Computed values

When a 3-atom Co cluster on bare Ge(100), with buckled dimers (p(2×2)) (lowest form found, including any reaction with the surface) is calculated with DFT-PBEsol (remark: the same calculation in r2SCAN+rVV10 missed its lab check; an atom lies within the surface; it reacts with the surface, and a lower structure may well be missing), the energy per atom relative to the bulk metal is 0.13 eV.

When Re_5 on single-layer MoSe<sub>2</sub> (most stable structure located, not reacted with the substrate) is calculated with r²SCAN+rVV10 (remark: this method missed its lab check), the energy per atom relative to the bulk metal is 3.70 eV and the binding energy per atom against free atoms (positive if bound) is 4.26 eV.

When a 3-atom Cu nanocluster on the CH<sub>3</sub>-capped Si(111) surface, one CH<sub>3</sub> per top Si atom (most stable structure located, not reacted with the substrate) is calculated with rev-vdW-DF2 (remark: the same calculation in r2SCAN+rVV10 missed its lab check; may include a change of the surface itself; an atom lies within the surface; the lowest form lies wholly beneath the top layer; a much lower form may have been missed; rests on an intact structure that is metastable against reacting with the surface; the flat form may be barely stable, or a saddle; the flat form isn't level), the energy per atom relative to the bulk metal is 1.76 eV and the binding energy per atom against free atoms (positive if bound) is 1.84 eV.

When Pd_5 on the (101) surface of α-cristobalite SiO<sub>2</sub> bearing 4.9 F atoms per nm² (most stable structure located, not reacted with the substrate) is calculated with DFT-PBEsol (remark: the same calculation in r2SCAN+rVV10 missed its lab check), the energy per atom relative to the bulk metal is 2.24 eV and the binding energy per atom against free atoms (positive if bound) is 2.20 eV.

When niobium cluster (n = 6) on a bare TiN(111) substrate with an titanium-terminated surface (most stable structure located, not reacted with the substrate) is calculated with DFT-PBEsol (remark: the same calculation in r2SCAN+rVV10 missed its lab check; a larger cell may hold a lower, longer shape; the slab's magnetism may be an artefact), the energy per atom relative to the bulk metal is 0.69 eV, the energy to split into adsorbed clusters of 4 and 2 atoms is 0.96 eV and the energy to split into adsorbed clusters of 3 and 3 atoms is 1.47 eV.

When a 4-atom Zn cluster on bare β-Si<sub>3</sub>N<sub>4</sub>(0001) (most stable structure located, not reacted with the substrate) is calculated with DFT-PBEsol (remark: the same calculation in r2SCAN+rVV10 missed its lab check; the surface is metastable, as it has a lower form), the energy per atom relative to the bulk metal is -0.33 eV, the binding energy per atom against free atoms (positive if bound) is 1.91 eV and the energy to split into adsorbed clusters of 2 and 2 atoms is 1.24 eV.

When a 3-atom Zn nanocluster on a single-layer 1T-SnS<sub>2</sub> nanosheet (most stable structure located, not reacted with the substrate) is calculated with DFT-PBEsol (remark: the same calculation in r2SCAN+rVV10 missed its lab check; the flat form isn't level), the energy per atom relative to the bulk metal is 0.69 eV and the binding energy per atom against free atoms (positive if bound) is 0.90 eV.

When a 4-atom Pd cluster on θ-TaN(0001) with a full layer of NH in the sites of the next N (most stable structure located, not reacted with the substrate) is calculated with RPBE (remark: the same calculation in r2SCAN+rVV10 missed its lab check; a lower flat form between the capping groups may have been missed; this method wrongly makes the bulk metal magnetic; a cluster changed between flat and heaped in this method; an idealized termination), the energy per atom relative to the bulk metal is 1.55 eV.

We ran r²SCAN+rVV10 on a 5-atom Ru cluster on hydroxylated monoclinic HfO2(-111), with 2.3 terminal OH and 2.3 bridging OH per nm² (lowest form found, unreacted with the surface) (remark: this method missed its lab check; rests on an intact structure that is metastable against reacting with the surface) and found that its energy per atom relative to the bulk metal is 2.67 eV, its binding energy per atom against free atoms (positive if bound) is 4.00 eV and its energy to split into adsorbed clusters of 3 and 2 atoms is 3.44 eV.

When Fe_3 on single-layer MoTe<sub>2</sub> (most stable structure located, not reacted with the substrate) is calculated with rev-vdW-DF2 (remark: the same calculation in r2SCAN+rVV10 missed its lab check; an atom lies within the surface; rests on an intact structure that is metastable against reacting with the surface), the energy per atom relative to the bulk metal is 2.08 eV and the binding energy per atom against free atoms (positive if bound) is 2.95 eV.

When W_2 on clean monoclinic WO<sub>3</sub>(001) (most stable structure located, not reacted with the substrate) is calculated with DFT-PBEsol (remark: the same calculation in r2SCAN+rVV10 missed its lab check; an atom lies within the surface; rests on an intact structure that is metastable against reacting with the surface), the energy per atom relative to the bulk metal is 2.09 eV and the binding energy per atom against free atoms (positive if bound) is 7.05 eV.

When Nb_4 cluster on the clean GaN(10-10) surface (most stable structure located, not reacted with the substrate) is calculated with DFT-PBEsol (remark: the same calculation in r2SCAN+rVV10 missed its lab check; the flat form isn't level), the energy per atom relative to the bulk metal is 1.68 eV.